ZrTi3Si4 (Pm), +1% biaxial strain in the (001) plane by DFT-LDA → density of states within about 0.2 eV of the Fermi level 0.299 states/eV per atom, energy relative to the unstrained cell 2.312 meV/atom, mean in-plane stress, positive in tension 2.911 GPa
Hf2IPSi2 (P4mm, No. 99), under uniaxial strain of -1% in the [001] direction by AM05 (remark: doubtful) → density of states within about 0.2 eV of the Fermi level 0.190 states/eV per atom